formula	symmetry	system	functional	mean atomic volume [Å^3/atom]
TbRu2B2	I4/mmm	-1% uniaxial strain along [110]	DFT-PBEsol	13.8